Simulation summary

compound & space group & system & theory & remark & result \\
\hline
Ta5Co & P2/m & - & HSE06 hybrid DFT & - & volume 17 Å³/atom \\
InGa4Al2P7 & R3m & - & PET-OMat-S (machine-learned potential) & without LO-TO splitting & highest zone-center phonon frequency 449 cm-1 \\
BaSrCa2P2O & I4mm & -0.5% axial strain in the [001] direction & DFT (PBEsol) & - & lowest optical phonon at the zone centre (negative if imaginary) 80.30 cm⁻¹ \\
ScTi2PtN & I4/mcm & - & r2SCAN meta-GGA & - & phonon-limited resistivity at 300 K 37 μΩ cm \\
NaAlNH & P6_3mc & - & PET-OMat-S (machine-learned potential) & - & volume 12 Å³/atom \\
CrB-type nickel monoboride & - & - & DFT (PBEsol) & - & density of states within about 0.2 eV of the Fermi level 0.285 states/eV per atom; mean Fermi velocity 4.546 10⁵ m/s \\
ScGa2Al2N5 & R3m & - & GW (G0W0@HSE06) & - & calculated smallest direct gap 4.145 eV \\
BaAuCd3 & I4mm & - & HSE06 hybrid DFT & - & volume 28 Å³/atom \\
Nb10SnPb & C2/m & -1.5% uniaxial strain along [100] & HSE06 hybrid DFT & - & volume 18 Å³/atom \\
Y2Ir3Zn & R-3m & - & DFT (PBEsol) & - & resistivity times mean free path, ρλ (in the basal plane) 14.88 10⁻¹⁶ Ω m²; resistivity times mean free path, ρλ (along c) 12.95 10⁻¹⁶ Ω m²; Poisson's ratio (Hill average) 0.335; longitudinal speed of sound in a polycrystal 4.511 km/s; transverse speed of sound in a polycrystal 2.249 km/s; elastic Debye temperature 290.1 K \\
LiTiNO & Pmmn & - & DFT-LDA & doubtful & mean electronic relative permittivity 9.288; long-wavelength refractive index (mean over directions) 3.048 \\
ThOsH6 & R-3m & at 4 GPa & r2SCAN meta-GGA & - & volume 8 Å³/atom \\
La3SnO & Imm2 & - & DFT (PBEsol) & - & formation energy -1.5 eV/atom \\
SrGa4O7 & C2/c & +0.8% axial strain in the [001] direction & MACE-MPA-0+D3(BJ) (machine-learned potential) & without LO-TO splitting & highest zone-center phonon frequency 766 cm-1 \\
Rh7Ga & Fm-3m & - & HSE06 hybrid DFT & doubtful: it includes the strain energy of another functional's geometry & formation energy -0.2 eV/atom \\
hafnium monosulfide & P6_3/mmc & - & r2SCAN meta-GGA & - & volume 17 Å³/atom \\